formula, space group, system, theory, remark, result, observed
β-gallium monoselenide, P6₃/mmc, -1% biaxial strain parallel to (0001), PBE+D3(BJ), doubtful, average high-frequency dielectric constant 7.819; long-wavelength refractive index n∞ averaged over polarisation directions 2.796, "unstrained GaSe (hexagonal, P63/mmc): electronic permittivity = 7.44 (in the basal plane); unstrained GaSe (phase not stated): refractive index = 2.6 (mid-infrared)"
rock-salt lead monotelluride, -, "ε = +2.4% along [001], all other strain components zero", LDA, doubtful, average high-frequency dielectric constant 31.98; long-wavelength refractive index n∞ averaged over polarisation directions 5.655, "PbTe (Fm-3m): electronic permittivity = 33.4 (5e+17 carriers per cm³, 300 K, p-type); unstrained PbTe (Fm-3m): refractive index = 5.48 (at 18520 nm)"
gallium monophosphide, -, -, LDA, -, average high-frequency dielectric constant 10.68; long-wavelength refractive index n∞ averaged over polarisation directions 3.268; birefringence (ne − no) 0.000, "electronic permittivity = 9 (cubic), refractive index = 3.45 (at 560 nm)"
W₃S₅Se, Cm, -, r²SCAN+D3(BJ)-ATM, doubtful, average high-frequency dielectric constant 10.78; long-wavelength refractive index n∞ averaged over polarisation directions 3.283, -